monoclinic Bi8Ca8InSe32Y7 [C2/m, monoclinic] by HSEsol => formation energy from the elements -1.46 eV atom⁻¹
rhombohedral Li7O6Ta [R3, rhombohedral] by r2SCAN meta-GGA => formation energy from the elements -2.38 eV atom⁻¹
monoclinic CoMnNd2O6 [P2_1/c, monoclinic] by r2SCAN+U => formation energy from the elements -2.80 eV atom⁻¹
orthorhombic GeLiPt2 [Cmcm, orthorhombic] by r2SCAN meta-GGA => formation energy from the elements -0.53 eV atom⁻¹
triclinic ordered Sr2Hg0.125Zn0.875P2 [P1, triclinic] by HSEsol => formation energy from the elements -1.05 eV atom⁻¹
orthorhombic BaO2Zn [Cmcm, orthorhombic] by r2SCAN meta-GGA => formation energy from the elements -2.26 eV atom⁻¹
rhombohedral GaGeTe [R-3m, rhombohedral] by r2SCAN+rVV10 => formation energy from the elements -0.28 eV atom⁻¹
rhombohedral FeNi2O6Sb [R3, rhombohedral] by r2SCAN meta-GGA => formation energy from the elements -1.44 eV atom⁻¹